Calculated properties

compound & method & remark & vacancy-mediated migration barrier of substitutional P on Mo sites, as an P–vacancy pair [eV] & migration barrier of the P interstitial or interstitialcy [eV] \\
\hline
diffusion of P in bulk bcc Mo & DFT (PBEsol) & the same calculation in r2SCAN missed its lab check & 1.21 & 0.30 \\